formula	space group	system	method	remark	result
ordered GeSe0.75S0.25	No. 2	Ru at an interstitial site, an ordered alloy	DD-RSH-CAM	-	shortest Ru–Ge bond length, q = +2 2.36 Å; shortest Ru–Ge bond length, q = +1 2.38 Å; shortest Ru–Ge bond length, q = 0 2.37 Å; shortest Ru–S bond length, q = -1 2.33 Å; shortest Ru–S bond length, q = -2 2.31 Å
free-standing (010) nanosheet of β-Ga2O3 (C2/m) containing 10 layers of cations	-	indexed on a 12.2 × 3.0 × 5.8 Å cell, with 2 × (3 O replaced by 2 N) on each face per 69 Å² cell	r2SCAN+rVV10	not checked against measurements; it may have no barrier to the lower form; only metastable	mean M–(μ_3-N) bond distance on the face with the higher vacuum energy level 1.88 Å; mean atoms-in-molecules (AIM) charge per N atom bonded to 3 cations at the face whose vacuum level lies higher -1.50 e; mean M–(μ_2-O) bond distance on the face with the higher vacuum energy level 1.81 Å; mean atoms-in-molecules (AIM) charge per O atom bonded to 2 cations at the face whose vacuum level lies higher -1.19 e; mean M–(μ_3-O) bond distance on the face with the higher vacuum energy level 1.95 Å; mean atoms-in-molecules (AIM) charge per O atom bonded to 3 cations at the face whose vacuum level lies higher -1.29 e
AlN(10-10) with one NH2 on each surface Al atom and one H on each surface N atom	-	O atom (bonded to Mo; accepting an H bond from N; one of 2 alike) of intact adsorbed MoO2Cl2, coverage 1.08 per nm²	r2SCAN ΔSCF on r2SCAN+rVV10 geometries	not checked against measurements	initial-state contribution to the oxygen 1s chemical shift from oxygen bonded to molybdenum in MoO2Cl2 vapour -2.26 eV
surface reaction CH2CHCH2(ads) + O(ads) → CH2CCH2(ads) + OH(ads) on Pt(111)	-	-	harmonic transition-state theory on RPBE//rev-vdW-DF2	-	log10 k_fwd (s⁻¹ per site, unit coverages) at 200 °C -2.7; log10 k_fwd (s⁻¹ per site, unit coverages) at 300 °C 0.1; log10 k_fwd (s⁻¹ per site, unit coverages) at 400 °C 2.1; common logarithm of the rate constant of the back reaction in s⁻¹ per site, at 300 °C and unit coverages 1.3